Simulation summary

Calculations on AlGaSTe [#156] (ε$_{biax}$ = -2.4% in the (0001) plane) with LDA yield a computed band gap of 0.27 eV.
With HSE06, we obtain for AgLa$_2$Mg [#38] a computed band gap of 0.00 eV.
With AM05, we obtain for Ga3AlP4 [R3m] (-2.4% uniaxial strain along [0001], other dimensions held) a computed band gap of 1.33 eV.
Calculations on MgLu2GeO6 [R3] (-2.4% biaxial strain in the (0001) plane) with HSE06 yield a computed band gap of 6.26 eV.